formula & symmetry & system & theory & result \\
\hline
Co2AuTa4Se12 & C2/m & 197Au Mössbauer spectrum & r²SCAN+rVV10 & quadrupole splitting ΔE$_{Q}$ of Au 1.60 mm/s; gold electric field gradient (V$_{zz}$) 15.0 ×10²¹ V/m²; gold electric field gradient (EFG) asymmetry parameter 0.11 \\
tetragonal Zr$_{6}$AuAl & P4/mmm & 197Au Mössbauer resonance & DFT (r2SCAN) & quadrupole splitting ΔE$_{Q}$ of Au 0.11 mm/s; gold electric field gradient (V$_{zz}$) 1.02 ×10²¹ V/m²; gold electric field gradient (EFG) asymmetry parameter 0.00 \\
tetragonal Sr$_{2}$AuZn$_{4}$Al$_{3}$ & P$\bar{4}$m2 & 197Au Mössbauer resonance & DFT (r2SCAN) & quadrupole splitting ΔE$_{Q}$ of Au 1.41 mm/s; gold electric field gradient (V$_{zz}$) 13.3 ×10²¹ V/m²; gold electric field gradient (EFG) asymmetry parameter 0.00 \\
MoPd2Au2 & P-3m1 & 197Au Mössbauer spectrum & DFT (r2SCAN) & quadrupole splitting ΔE$_{Q}$ of Au 1.13 mm/s; gold electric field gradient (V$_{zz}$) 10.7 ×10²¹ V/m²; gold electric field gradient (EFG) asymmetry parameter 0.00 \\
orthorhombic CaAu$_{2}$P$_{4}$ & Fddd & 197Au Mössbauer resonance & DFT (r2SCAN) & quadrupole splitting ΔE$_{Q}$ of Au -8.14 mm/s; gold electric field gradient (V$_{zz}$) -76.3 ×10²¹ V/m²; gold electric field gradient (EFG) asymmetry parameter 0.20 \\
orthorhombic Mg$_{6}$Pt$_{5}$Au & Cmmm & 197Au Mössbauer resonance & DFT (r2SCAN) & quadrupole splitting ΔE$_{Q}$ of Au 2.10 mm/s; gold electric field gradient (V$_{zz}$) 19.8 ×10²¹ V/m²; gold electric field gradient (EFG) asymmetry parameter 0.05 \\
trigonal Hf$_{4}$Ir$_{2}$Cu$_{3}$ & P$\bar{3}$m1 & 193Ir Mössbauer resonance & DFT (r2SCAN) & quadrupole splitting ΔE$_{Q}$ of Ir 0.73 mm/s; iridium electric field gradient (V$_{zz}$) 4.72 ×10²¹ V/m²; iridium electric field gradient (EFG) asymmetry parameter 0.00 \\
trigonal LaYAu$_{2}$Si$_{2}$ & P$\bar{3}$m1 & 197Au Mössbauer resonance & DFT (r2SCAN) & quadrupole splitting ΔE$_{Q}$ of Au 4.55 mm/s; gold electric field gradient (V$_{zz}$) 42.9 ×10²¹ V/m²; gold electric field gradient (EFG) asymmetry parameter 0.00 \\